| crystal | symmetry | system | functional | electronic density of states near the Fermi level (within about 0.4 eV) [states/eV per atom] |
|---|---|---|---|---|
| MoNbGe2Si2 | Pm | +1.5% equibiaxial strain in (001) | DFT (PBEsol) | 0.351 |
| SnHgAu2 | P-6m2 | P = 0.5 GPa | rSCAN | 0.333 |
| ordered CuS0.5Se0.5 | P3m1 | +0.75% uniaxial strain parallel to [0001] | DFT-LDA | 0.351 |
| Ga3P2Sb | P2/m | - | LDA (VWN) | 0.480 |